Computed values

DFT-PBE predicts that MgSiN2 in P-6m2 has an electronic DOS in a window of about ±0.2 eV centered on the Fermi energy of 0.647 states/eV per atom and a mean carrier speed at the Fermi energy of 2.152 10⁵ m/s.
DFT-PBEsol predicts that CrB-type CuZr ((100)-plane biaxial strain: +3%, cell clamped out of plane) has an electronic DOS in a window of about ±0.2 eV centered on the Fermi energy of 1.006 states/eV per atom, a mean carrier speed at the Fermi energy of 2.334 10⁵ m/s, a ΔE vs. the undeformed cell of 25.49 meV per atom and a mean biaxial stress (tension positive) of 7.876 GPa.
DFT-PBE gives MgRhGe3 in I4mm, tetragonal an electronic DOS in a window of about ±0.2 eV centered on the Fermi energy of 0.324 states/eV per atom.
rev-vdW-DF2 gives Sn3Si5 in Cm an electronic DOS in a window of about ±0.2 eV centered on the Fermi energy of 0.141 states/eV per atom.
DFT-PBEsol gives PtAg2H2 in Immm, orthorhombic (uniaxial strain ∥ [010]: +0.75%) an electronic DOS in a window of about ±0.2 eV centered on the Fermi energy of 0.155 states/eV per atom, a ΔE vs. the undeformed cell of 0.056 meV per atom and a stress along the uniaxial loading direction (positive for tension) of 0.206 GPa.
DFT-r2SCAN gives CuHgCl4 in P-4m2, tetragonal (remark: doubtful) an electronic DOS in a window of about ±0.2 eV centered on the Fermi energy of 0.138 states/eV per atom and a spin polarization near the Fermi level of -98.46 %.
DFT-PBE predicts that ScGa2AlO6 in P4/mmm (at 6 GPa) has an electronic DOS in a window of about ±0.2 eV centered on the Fermi energy of 0.588 states/eV per atom.
DFT-PBEsol gives In2PSb in P-4m2, tetragonal an electronic DOS in a window of about ±0.2 eV centered on the Fermi energy of 0.399 states/eV per atom.
DFT-PBEsol gives CuAl3 in C2/m, monoclinic (uniaxial strain ∥ [100]: -1.2%) an electronic DOS in a window of about ±0.2 eV centered on the Fermi energy of 0.340 states/eV per atom, a ΔE vs. the undeformed cell of 0.598 meV per atom and a stress along the uniaxial loading direction (positive for tension) of -1.024 GPa.
DFT-r2SCAN gives K2Cd3Ga3 in R3m, rhombohedral an electronic DOS in a window of about ±0.2 eV centered on the Fermi energy of 0.338 states/eV per atom.
DFT-PBEsol gives FeCoB2 in P21/m (+1.5% uniaxial strain along [001]) an electronic DOS in a window of about ±0.2 eV centered on the Fermi energy of 0.660 states/eV per atom, a spin polarization near the Fermi level of -65.23 %, a maximum local spin moment of 1.036 μ_B, a ΔE vs. the undeformed cell of 1.126 meV per atom and a stress along the uniaxial loading direction (positive for tension) of 3.603 GPa.
DFT-r2SCAN predicts that TaNbC2 in P-6m2 has an electronic DOS in a window of about ±0.2 eV centered on the Fermi energy of 0.425 states/eV per atom and a mean carrier speed at the Fermi energy of 6.248 10⁵ m/s.
SCAN predicts that HfNb4C2N3 in R3m, rhombohedral has an electronic DOS in a window of about ±0.2 eV centered on the Fermi energy of 0.372 states/eV per atom.
PW91 gives Y4Pd4AlBi in P4/m (+1.5% uniaxial strain along [100]) an electronic DOS in a window of about ±0.2 eV centered on the Fermi energy of 0.583 states/eV per atom and a stress along the uniaxial loading direction (positive for tension) of 1.158 GPa.
r2SCAN+rVV10 gives C15 NbCr2 an electronic DOS in a window of about ±0.2 eV centered on the Fermi energy of 0.974 states/eV per atom.
DFT-PBEsol predicts that TiTaO4 in Cmmm, orthorhombic (-0.5% (100) biaxial strain) has an electronic DOS in a window of about ±0.2 eV centered on the Fermi energy of 0.548 states/eV per atom, a spin polarization near the Fermi level of 31.25 %, a maximum local spin moment of 0.344 μ_B, a ΔE vs. the undeformed cell of 1.126 meV per atom and a mean biaxial stress (tension positive) of -2.734 GPa.
DFT-r2SCAN predicts that Ga2Sb2Se3Te3 in Cm, monoclinic has an electronic DOS in a window of about ±0.2 eV centered on the Fermi energy of 0.124 states/eV per atom.
DFT-r2SCAN gives tungsten mononitride in P6_3mc, hexagonal an electronic DOS in a window of about ±0.2 eV centered on the Fermi energy of 0.659 states/eV per atom and a mean carrier speed at the Fermi energy of 4.105 10⁵ m/s.
WC gives Hg2SSe in R-3m, rhombohedral (same cell size and shape as Pb2SSe) an electronic DOS in a window of about ±0.2 eV centered on the Fermi energy of 0.598 states/eV per atom and a mean carrier speed at the Fermi energy of 4.013 10⁵ m/s.
DFT-PBEsol gives aluminum antimonide in Pmmn, orthorhombic (+1.6% (100) biaxial strain) an electronic DOS in a window of about ±0.2 eV centered on the Fermi energy of 0.487 states/eV per atom, a mean carrier speed at the Fermi energy of 7.468 10⁵ m/s, a ΔE vs. the undeformed cell of 3.395 meV per atom and a mean biaxial stress (tension positive) of 1.210 GPa.
optB88-vdW predicts that MnCoAlSi in F-43m, cubic (+1.5% uniaxial deformation along [111], cell otherwise fixed) (remark: doubtful) has an electronic DOS in a window of about ±0.2 eV centered on the Fermi energy of 0.693 states/eV per atom.
DFT-PBE predicts that antimony in Pm-3m, cubic has an electronic DOS in a window of about ±0.2 eV centered on the Fermi energy of 0.502 states/eV per atom and a mean carrier speed at the Fermi energy of 15.59 10⁵ m/s.
PBE+rVV10L gives Zr3MoN4 in Cmmm, orthorhombic (P = 12 GPa) an electronic DOS in a window of about ±0.2 eV centered on the Fermi energy of 0.307 states/eV per atom.
rev-vdW-DF2 predicts that MoRu in P-6m2, hexagonal (P = 2.5 GPa) has an electronic DOS in a window of about ±0.2 eV centered on the Fermi energy of 0.918 states/eV per atom and a mean carrier speed at the Fermi energy of 5.083 10⁵ m/s.
PBEsol+SOC gives BaIn2Al2 in Imm2, orthorhombic (+3.6% (001) biaxial strain) an electronic DOS in a window of about ±0.2 eV centered on the Fermi energy of 0.344 states/eV per atom.
vdW-DF-C09 predicts that Ti2Si2MoC5 in R3m, rhombohedral has an electronic DOS in a window of about ±0.2 eV centered on the Fermi energy of 0.340 states/eV per atom.
DFT-PBE predicts that HfTiC in R3m, rhombohedral (+1.5% (10-10) biaxial strain) has an electronic DOS in a window of about ±0.2 eV centered on the Fermi energy of 0.633 states/eV per atom, a mean carrier speed at the Fermi energy of 3.056 10⁵ m/s, a ΔE vs. the undeformed cell of 5.784 meV per atom and a mean biaxial stress (tension positive) of 3.984 GPa.
DFT-r2SCAN predicts that RuCoNi in C2/m, monoclinic (uniaxial strain ∥ [010]: +1.5%) has an electronic DOS in a window of about ±0.2 eV centered on the Fermi energy of 1.121 states/eV per atom, a spin polarization near the Fermi level of -29.82 % and a maximum local spin moment of 1.957 μ_B.
LDA (VWN) predicts that TiAgGa2 in Fm-3m, cubic (same cell size and shape as TiAgAl2) has an electronic DOS in a window of about ±0.2 eV centered on the Fermi energy of 0.942 states/eV per atom and a mean carrier speed at the Fermi energy of 2.829 10⁵ m/s.
TPSS predicts that rock-salt silicon carbide in Fm-3m, cubic (+3% (001) biaxial strain) has an electronic DOS in a window of about ±0.2 eV centered on the Fermi energy of 0.135 states/eV per atom.
DFT-PBE predicts that Fe2CoPt3Ni2 in Pmm2 (+2.25% shear strain between [001] and [010]) has an electronic DOS in a window of about ±0.2 eV centered on the Fermi energy of 0.663 states/eV per atom, a spin polarization near the Fermi level of -49.51 %, a maximum local spin moment of 3.058 μ_B, a ΔE vs. the undeformed cell of 2.347 meV per atom and a τ_shear of 2.548 GPa.
DFT-PBEsol gives hexagonal tantalum disilicide ((11-20)-plane biaxial strain: -2.25%, cell clamped out of plane) an electronic DOS in a window of about ±0.2 eV centered on the Fermi energy of 0.317 states/eV per atom, a ΔE vs. the undeformed cell of 25.57 meV per atom and a mean biaxial stress (tension positive) of -13.43 GPa.